DFT results

Task: estimate the r2SCAN meta-GGA result for the (114) surface of Sr2Pt7ZnP3 [I-4m2].
Answer: E_vac − EF 4.16 eV

Task: estimate the r2SCAN meta-GGA result for the (001) surface of Ta6NbW3 [P21/m].
Answer: E_vac − EF 3.88 eV

Task: estimate the r2SCAN meta-GGA result for a (100) slab of Ir2ThSi2 [P4/nmm].
Answer: E_vac − EF 4.23 eV

Task: estimate the r2SCAN meta-GGA result for the (110) surface of Nb6FeRh [Pm-3].
Answer: E_vac − EF 3.55 eV

Task: estimate the r2SCAN meta-GGA result for a (201) slab of Al2W3GeSi3 [C2].
Answer: E_vac − EF 4.51 eV

Q: What does r2SCAN meta-GGA give for a (10-17) slab of Hf4UC5 [R-3m]?
A: The E_vac − EF is 3.49 eV.

Task: estimate the r2SCAN meta-GGA result for a (310) slab of Ta2N [P4_2/mnm].
Answer: E_vac − EF 4.36 eV

Q: What does r2SCAN meta-GGA give for a (104) slab of Pt3Fe5 [P4/mmm]?
A: The E_vac − EF is 4.76 eV.